HSE06+D3(BJ) predicts that C26H26Br2N2Te3 (P-1) has a computed lowest direct band-gap energy E_dir of 1.458 eV.
mTASK gives C12H4Br4O2 (P21/c) (at 4 GPa) a computed lowest direct band-gap energy E_dir of 1.296 eV.